Calculated properties

Q: What does HSE06 give for a neutral Ni vacancy in Y5Ni2Te (Fmmm) (32-atom cell, from the pure elements) (remark: doubtful: it includes the strain energy of another functional's geometry)?
A: The energy of formation is 1.6 eV.

Q: What does vdW-DF-cx give for a (001) slab of rhodium bismuth selenide (RhBiSe) (No. 198) (12.6 Å thick film) (remark: doubtful: it includes the strain energy of another functional's geometry)?
A: The E_surf is 1.1 J/m².

Task: estimate the vdW-DF result for As(Si) (4-fold site) in cobalt nickel silicide (CoNi₂Si₆) (No. 12) (substitution level 1/24) (remark: doubtful: the k-mesh, or the interpolation on it, may be too coarse).
Answer: mean density of states in a window of roughly ±0.4 eV centred on EF 0.218 states/eV per atom

Q: What does r²SCAN give for calcium platinum silicide (CaPtSi) (No. 14)?
A: The enthalpy of formation is -1.0 eV atom⁻¹.

Q: What does r²SCAN give for a neutral Bi-on-Te antisite (site 3 of 5) in a sheet of BiSb3SeTe5 (20-atom cell, from the pure elements) (remark: doubtful: it includes the strain energy of another functional's geometry)?
A: The energy of formation is 1.4 eV.

Task: estimate the SCAN+rVV10 result for intermetallic Pd₂AuBi (110) (No. 225) (9.3 Å thick film) (remark: doubtful).
Answer: mean density of states in a window of roughly ±0.2 eV centred on EF 0.452 states/eV per atom

Q: What does WC give for a (100) slab of cesium sodium telluride (Cs₃NaTe₄) (No. 71) (8.6 Å thick film) (remark: doubtful: it includes the strain energy of another functional's geometry)?
A: The E_surf is 0.2 J/m².

Task: estimate the r²SCAN result for a neutral Cl-on-Te antisite in a sheet of RhTeCl (36-atom cell) (remark: doubtful).
Answer: electron affinity 4.5 eV

Q: What does PET-OMat-S (machine-learned potential) give for neutral Vac(S) (site 3 of 5) in Pt₃S₅Se₅Ti₂ (No. 156) (45 atoms per supercell, pure elements as reference) (remark: doubtful: it includes the strain energy of another functional's geometry)?
A: The energy of formation is 1.4 eV.

Q: What does PBEsol give for a (100) slab of barium lanthanum iron oxide (BaLaFeO₄) (No. 107) (7.5 Å thick film)?
A: The vacuum work function is 3.1 eV.

Task: estimate the HSE06 result for Cd₃MgSSe₃ (No. 8).
Answer: enthalpy of formation -0.9 eV atom⁻¹

Task: estimate the PBEsol result for Ga2Al3O8 (C2/m) (remark: without LO-TO splitting).
Answer: highest phonon wavenumber at q = 0 (without LO–TO splitting) 758 1/cm

Task: estimate the PET-MAD-S 1.6 (machine-learned potential) result for AsB₅BiP₂Sb (No. 1).
Answer: K0 128 GPa

Q: What does vdW-DF-cx give for CCr₂Sc₂Si₂ (100) (No. 12) (12.7 Å thick film) (remark: doubtful: it includes the strain energy of another functional's geometry)?
A: The E_surf is 2.9 J/m².

Q: What does vdW-DF-cx give for CrS₅SeTa₂ (No. 8)?
A: The mean density of states in a window of roughly ±0.4 eV centred on EF is 0.439 states/eV per atom, the spin polarization near EF is -51.20 % and the largest local magnetic moment (spin contribution) is 1.662 Bohr magnetons.

Task: estimate the r²SCAN result for Mg₂STe (No. 65).
Answer: volume 29 Å^3/atom

Task: estimate the LDA result for Ca3Mg2AgTl6Al3 (F222).
Answer: mean density of states in a window of roughly ±0.4 eV centred on EF 0.318 states/eV per atom

Task: estimate the BEEF-vdW result for the (10-10) surface of La2Pd6Zn (P-3m1) (9.9 Å film) (remark: doubtful).
Answer: vacuum work function 3.5 eV

Q: What does r²SCAN give for a (010) slab of lead tin sulfide (Pb₃SnS₄) (No. 11) (8.3 Å thick film)?
A: The VBM depth below vacuum is 4.8 eV.

Q: What does HSE06 give for gallium aluminum indium nitride (GaAlInN₃) (No. 9)?
A: The photon energy at which the absorption coefficient reaches 10 μm⁻¹ is 3.723 eV, the reflectivity R(λ = 589 nm) is 16.39 %, the n at 589 nm is 2.361, the imaginary refractive index (589 nm) is 0.000, the n at 193 nm is 2.731 and the imaginary refractive index (193 nm) is 0.870.

Q: What does r²SCAN give for a neutral Au-on-Cs antisite in CsRbAuP (Amm2) (32-atom cell)?
A: The average outward displacement of the defect's nearest neighbors is -0.141 Å and the maximum host-atom displacement Δr_max is 1.058 Å.

Task: estimate the r²SCAN result for Se(S) (site 1 of 3) in lanthanum chromium aluminum sulfide (La₃CrAlS₇) (No. 173) (substitution level 1/14).
Answer: net spin magnetic moment per cell 8 Bohr magnetons and largest local magnetic moment (spin contribution) 3.575 Bohr magnetons

Task: estimate the MACE-MPA-0 (machine-learned potential) result for inverse Heusler CoFe₂Ge.
Answer: enthalpy of formation -0.1 eV atom⁻¹

Task: estimate the PET-OMAD-S (machine-learned potential) result for zirconium niobium carbide (Zr₂Nb₂C₃) (No. 12).
Answer: K0 190 GPa